{"compound": "Na2SbO(OH)5", "space_group": "P-1, no. 2", "method": "r²SCAN shifted to the HSE06 gap", "index of refraction at 40° to the b-axis for a wavelength of 589 nm": 1.62, "real part of the refractive index at 589 nm with the electric field 46° off the a axis": 1.64, "index of refraction at 589 nm for light polarized 31° from the c-axis": 1.65}
{"compound": "V3Zn2", "space_group": "I4/mmm, no. 139", "method": "DFT (r2SCAN)", "total magnetic moment per atom [μ_B/atom]": 0.00}
{"compound": "K4TlBr5", "space_group": "I4/m, no. 87", "method": "r²SCAN+rVV10 shifted to the HSE06 gap", "long-wavelength refractive index": 1.74, "optical permittivity ε_opt": 3.04, "refractive index at 589 nm": 1.79, "long-wavelength refractive-index anisotropy": 0.025, "589 nm birefringence": 0.035, "Abbe coefficient": 24}
{"compound": "Ir2SnGe", "space_group": "P21/c", "method": "DFT (r2SCAN)", "cell volume per atom [A^3/atom]": 17.2}
{"compound": "calcium nitride chloride (Ca2NCl)", "space_group": "R-3m, no. 166", "method": "DFT (r2SCAN)", "Bader partial charge averaged over Ca sites [e]": 1.45, "Bader partial charge averaged over N sites [e]": -2.03, "Bader partial charge averaged over Cl sites [e]": -0.87}
{"compound": "Ag3GeI2F6", "space_group": "C2/m, no. 12", "method": "DFT (r2SCAN)", "cell volume per atom [A^3/atom]": 18.8}
{"compound": "La2PtS", "space_group": "R-3m", "method": "r²SCAN+rVV10", "Bader partial charge averaged over La sites [e]": 1.62, "Bader partial charge averaged over Pt sites [e]": -1.79, "Bader partial charge averaged over S sites [e]": -1.44}
{"compound": "K3La3SnS8", "space_group": "R-3m, no. 166", "method": "r²SCAN+rVV10", "K 3p orbital occupancy per atom": 6.0, "centre of gravity of the occupied K 3p states with respect to the top of the valence band [eV]": -12.36, "La 5d orbital occupancy per atom": 1.7, "La 4f orbital occupancy per atom": 0.2, "centre of gravity of the occupied La 4f states with respect to the top of the valence band [eV]": -0.58, "Sn 5s orbital occupancy per atom": 1.2}
{"compound": "Ti8PdAu3", "space_group": "P4/mmm, no. 123", "method": "DFT (r2SCAN)", "λ at the reflectance dip [nm]": 570, "reflectance at the local minimum of the reflection spectrum [%]": 57}
{"compound": "Ca2RhCu", "space_group": "Amm2", "method": "DFT (r2SCAN)", "resistivity–mean free path product along the worst axis [×10⁻¹⁶ Ω m²]": 55.3}
{"compound": "Sr2YCu2NiO7", "space_group": "Ima2", "method": "r²SCAN+U", "cell volume per atom [A^3/atom]": 12.8}
{"compound": "HfGe2O6", "space_group": "C2/c, no. 15", "method": "DFT (r2SCAN)", "shear modulus [GPa]": 49.4, "E-modulus [GPa]": 125, "transverse contraction ratio": 0.27, "mass density [g/cc]": 5.53, "bulk modulus under hydrostatic loading [GPa]": 89.8, "Ranganathan–Ostoja-Starzewski anisotropy index": 0.37}
{"compound": "CaNiCuSi2", "space_group": "I-4m2", "method": "DFT (r2SCAN)", "Ni 3d orbital occupancy per atom": 8.9, "centroid of the occupied Ni 3d PDOS (E_F = 0) [eV]": -2.10, "Cu 3d orbital occupancy per atom": 9.7, "centroid of the occupied Cu 3d PDOS (E_F = 0) [eV]": -3.85, "Si 3p orbital occupancy per atom": 3.4, "centroid of the occupied Si 3p PDOS (E_F = 0) [eV]": -3.29}
{"compound": "Ti2Se3", "space_group": "Cc", "method": "DFT (r2SCAN)", "bare plasma frequency ω_pl [eV]": 1.89, "rms Fermi velocity ⟨v_F²⟩^(1/2) [×10⁵ m/s]": 2.69, "ρ·λ [×10⁻¹⁶ Ω m²]": 37.9, "lowest Drude plasma frequency [eV]": 0.56, "maximum plasma energy ħω_p [eV]": 2.31, "best-axis ρλ [×10⁻¹⁶ Ω m²]": 25.8}
{"compound": "Hf2RhGe2", "space_group": "P4/mbm", "method": "DFT (r2SCAN)", "ε_2^inter(3 eV)": 18, "ε_2^inter(5 eV)": 11}
{"compound": "Tl2BaIrO6", "space_group": "Pmn21, no. 31", "method": "DFT (r2SCAN)", "average Bader volume of Tl [Å3]": 19.0, "average Bader volume of Ba [Å3]": 23.7, "average Bader volume of Ir [Å3]": 11.5, "average Bader volume of O [Å3]": 12.6}
{"compound": "Ra2LuReO6", "space_group": "Fm-3m, no. 225", "method": "DFT (r2SCAN)", "total magnetic moment per atom [μ_B/atom]": 0.00}
{"compound": "Rb2AcNpSe4", "space_group": "P2/m, no. 10", "method": "r²SCAN+rVV10", "Rb 4p orbital occupancy per atom": 6.0, "centre of gravity of the occupied Rb 4p states with respect to the top of the valence band [eV]": -11.62, "Ac 6d orbital occupancy per atom": 1.8, "Ac 5f orbital occupancy per atom": 0.4, "centre of gravity of the occupied Ac 5f states with respect to the top of the valence band [eV]": -2.40, "Np 6d orbital occupancy per atom": 1.8}
{"compound": "TlBiMn2O6", "space_group": "R3, no. 146", "method": "r²SCAN+U", "average Bader volume of Tl [Å3]": 16.0, "average Bader volume of Bi [Å3]": 17.1, "average Bader volume of Mn [Å3]": 7.9, "average Bader volume of O [Å3]": 11.9}
{"compound": "MnCo4Ni8", "space_group": "C2/m, no. 12", "method": "DFT (r2SCAN)", "magnetization [T]": 1.37, "spin polarization P at the Fermi energy [%]": -70}
{"compound": "Rb2Co2PtS4", "space_group": "Fmmm, no. 69", "method": "DFT (r2SCAN)", "Rb 4p orbital occupancy per atom": 6.0, "centre of gravity of the occupied Rb 4p states with respect to the top of the valence band [eV]": -11.94, "Co 3d orbital occupancy per atom": 7.7, "centre of gravity of the occupied Co 3d states with respect to the top of the valence band [eV]": -1.95, "Pt 5d orbital occupancy per atom": 8.7, "centre of gravity of the occupied Pt 5d states with respect to the top of the valence band [eV]": -3.59}
{"compound": "RbK2Cu3P2", "space_group": "R-3m, no. 166", "method": "r²SCAN shifted to the HSE06 gap", "long-wavelength refractive index": 2.58, "optical permittivity ε_opt": 6.63, "refractive index at 589 nm": 3.22, "long-wavelength refractive-index anisotropy": 0.218, "589 nm birefringence": 0.745, "absorption threshold for vertical transitions at α = 1 μm⁻¹ [eV]": 2.10}
{"compound": "RbFeIrO6", "space_group": "C2, no. 5", "method": "r²SCAN+U", "magnetization [T]": 0.16}
{"compound": "strontium digallide (SrGa2)", "space_group": "P6/mmm, no. 191", "method": "DFT (r2SCAN)", "cell volume per atom [A^3/atom]": 25.7}
{"compound": "CaHf2Zn9", "space_group": "R-3m, no. 166", "method": "DFT (r2SCAN)", "cell volume per atom [A^3/atom]": 16.4}
{"compound": "PbCoPuO6", "space_group": "P-31c", "method": "hybrid DFT (HSE06)", "computed minimum vertical gap between the valence and conduction bands [eV]": 2.31}
{"compound": "GdAuAl4Ge2", "space_group": "R-3m", "method": "DFT (r2SCAN)", "Fermi-level DOS projected onto Gd 5d orbitals (per eV per Gd atom)": 0.48, "Fermi-level DOS projected onto Gd 4f orbitals (per eV per Gd atom)": 0.045, "Fermi-level DOS projected onto Au 5d orbitals (per eV per Au atom)": 0.023, "Fermi-level DOS projected onto Al 3p orbitals (per eV per Al atom)": 0.11, "Fermi-level DOS projected onto Ge 4s orbitals (per eV per Ge atom)": 0.013, "Fermi-level DOS projected onto Ge 4p orbitals (per eV per Ge atom)": 0.12}
{"compound": "MgZrPd2Sb2", "space_group": "I-42d, no. 122", "method": "DFT (r2SCAN)", "Bader partial charge averaged over Mg sites [e]": 1.63, "Bader partial charge averaged over Zr sites [e]": 1.69, "Bader partial charge averaged over Pd sites [e]": -1.20, "Bader partial charge averaged over Sb sites [e]": -0.46}
{"compound": "ScPdPtSn", "space_group": "F-43m, no. 216", "method": "DFT (r2SCAN)", "shear modulus [GPa]": 31.0, "E-modulus [GPa]": 87.0, "transverse contraction ratio": 0.40, "mass density [g/cc]": 11, "bulk modulus under hydrostatic loading [GPa]": 150, "Ranganathan–Ostoja-Starzewski anisotropy index": 4.8}
{"compound": "CaIr2GaP", "space_group": "P4/nmm, no. 129", "method": "DFT (r2SCAN)", "incompressibility [GPa]": 165}
{"compound": "Ba2P7Cl", "space_group": "P21/m, no. 11", "method": "r²SCAN+rVV10", "B/G ratio": 2.02, "speed of sound (longitudinal) [km/s]": 4.02, "sound velocity v_T (shear mode) [km/s]": 2.20, "Debye-averaged speed of sound [km/s]": 2.45, "Debye temperature θ_D [K]": 248, "κ_L,min [W/m·K]": 0.54}
{"compound": "BaRu(AsO4)2", "space_group": "P-3, no. 147", "method": "DFT (r2SCAN)", "electron mass m* in the basal (ab) plane [mₑ]": 4.7, "electron effective mass along the c axis [mₑ]": 31}